First-principles data

Crystal  Symmetry  Case  Method  Result
BiYO<sub>2</sub>I<sub>2</sub>  -  substitutional bromine on the iodine site (next to 1 Bi, 4 I, 4 O and 4 Y) in a sheet, substituted fraction x = 1/8  HISS  calculated widest gap near the Fermi level 3.024 eV; calculated gap between filled and empty levels 3.024 eV
Ga<sub>6</sub>P<sub>5</sub>Sb  Cm, monoclinic  -  PBE0  calculated band gap 1.87 eV